Formula & Case & Functional & Remark & Result \\
\hline
O vacancy with added F near the interface of HfO2/SiO2 on Si0.75Ge0.25(001) strained to Si & 0.1 Å inside the amorphous SiO$_2$ layer, measured from interface 1 with the upper (001) face of Si$_{0.75}$Ge$_{0.25}$ & TASK & one site in one model; the same calculation in HSE06 missed its lab check & thermodynamic charge-state transition energy (+1/-1) from the valence band top of Si$_{0.75}$Ge$_{0.25}$ 0.20 eV \\
interstitial H near the SiO$_2$/Si$_{0.75}$Ge$_{0.25}$(001) interface, with the Si$_{0.75}$Ge$_{0.25}$ strained to Si & 0.9 Å inside the Si$_{0.75}$Ge$_{0.25}$ from interface no. 2, bonded to 2 Si for the +1 charge state, to 1 Si for the -1 charge state & DFT-HSE06 & one site in one model; this method missed its lab check & thermodynamic charge-state transition energy (+1/-1) from the valence band top of Si$_{0.75}$Ge$_{0.25}$ 0.59 eV; E$_{CBM}$(Si$_{0.75}$Ge$_{0.25}$) − ε(+1/-1) 0.32 eV; E$_t$ − E$_v$ (+1/-1), a-SiO$_2$ 4.98 eV; (+1/-1) charge transition level below the CBM of amorphous SiO$_2$ 2.49 eV \\